r²SCAN gives Ho2PdGe6 in Amm2 an avg. Bader charge (Ho) of 1.59 e, an avg. Bader charge (Pd) of -0.96 e and an avg. Bader charge (Ge) of -0.37 e. r²SCAN predicts that K2PtO2 in Immm has an avg. Bader charge (K) of 0.81 e, an avg. Bader charge (Pt) of 0.61 e and an avg. Bader charge (O) of -1.11 e. r²SCAN predicts that In3Pd2RhY3 in P-62m, No. 189 has an avg. Bader charge (Y) of 1.68 e, an avg. Bader charge (Rh) of -1.32 e, an avg. Bader charge (Pd) of -1.57 e and an avg. Bader charge (In) of -0.19 e. r2SCAN+rVV10 predicts that KTlSr2Br6 in R3 has an avg. Bader charge (K) of 0.86 e, an avg. Bader charge (Tl) of 0.70 e, an avg. Bader charge (Sr) of 1.59 e and an avg. Bader charge (Br) of -0.79 e. r²SCAN predicts that Au2Sb in Cmcm has an avg. Bader charge (Au) of -0.33 e and an avg. Bader charge (Sb) of 0.66 e. r²SCAN predicts that Ni5Rh4 in I4/mmm has an avg. Bader charge (Ni) of 0.14 e and an avg. Bader charge (Rh) of -0.17 e. r²SCAN predicts that Pt2RhS4 in Imma has an avg. Bader charge (Pt) of 0.33 e, an avg. Bader charge (Rh) of 0.58 e and an avg. Bader charge (S) of -0.31 e. r²SCAN gives CoPtGa2 in P4/mmm an avg. Bader charge (Co) of -0.24 e, an avg. Bader charge (Pt) of -0.89 e and an avg. Bader charge (Ga) of 0.57 e.